Calculated properties

O at the coincidence interface of Mo(110) with Ti-terminated TiN(111), one solute atom per 0.98 nm², matched at 14:13 surface cells, rotated by 0.8°, TiN strained by 0.2% and -2.7% by r2SCAN (remark: not checked against measurements; an idealized interface, with no sites tried inside the TiN) => surface segregation energy of an interstitial solute from bulk Mo onto the Mo fracture surface (< 0 when bound) -4.16 eV